Calculated properties

Calculations on AcOBr (P4/nmm) with HLE17 yield a calculated Eg of 5.25 eV. With GW (G0W0@HSE06), we obtain for α-AlCaF5 a calculated Eg of 12.14 eV. Calculations on a thin (101)-oriented layer of Cr8Mo (~8 Å slab cut parallel to {310} of the cubic parent structure, with V occupying the outermost Cr sites) with HISS yield a calculated Eg of 0.00 eV. With DFT-HSE06, we obtain for NbTa5 (R-3m, rhombohedral) a calculated Eg of 0.00 eV. With HISS+SOC, we obtain for a (11-20) slab of La2CaP (R-3m, rhombohedral) (8.0 Å slab) a calculated Eg of 0.00 eV. Calculations on a (110) slab of CdPb2SeTe2 (C2/m, monoclinic) (12.5 Å slab) with HISS yield a calculated Eg of 1.70 eV. Calculations on the (100) surface of Ba2Ag3Se2S2 (I4/mmm) (7.1 Å film) with DFT-HSE06 yield a calculated Eg of 0.00 eV. With optB88-vdW, we obtain for a (010) slab of AlGa3Pt2Sc2 (Cm, monoclinic) (4.2 Å slab) a calculated Eg of 0.00 eV. With GW (G0W0@r2SCAN), we obtain for a (010) slab of AlGa2PAs2 (Imm2, orthorhombic) (5.9 Å slab) a calculated Eg of 1.57 eV. Calculations on La2BiSbO4Te2 (Amm2) with RS-DDH yield a calculated Eg of 1.25 eV. With HSE12, we obtain for Pb8Se3Te5 (P2/m, monoclinic) a calculated Eg of 1.02 eV. With HISS, we obtain for the (110) surface of Ra2LuMoO6 (Fm-3m) (5.9 Å film) a calculated Eg of 0.00 eV. Calculations on a (100) slab of Nb2TaGe2 (P4/mbm, tetragonal) (6.8 Å slab) with HSEsol yield a calculated Eg of 0.00 eV. With HSE12s, we obtain for Ga2TiV2 (P4/mbm, tetragonal) a calculated Eg of 0.00 eV. Measurements on bulk Al2Sc (C15 (Cu2Mg type), Fd-3m) find a band gap of 0 eV (a metal, no gap). Calculations on a (11-20) slab of Al2Sc (P6/mmm, hexagonal) (8.9 Å slab) with DFT-HSE06 yield a calculated Eg of 0.00 eV. With EV93, we obtain for a (110) slab of AlAgCo (I4mm, tetragonal) (8.2 Å slab) a calculated Eg of 0.00 eV.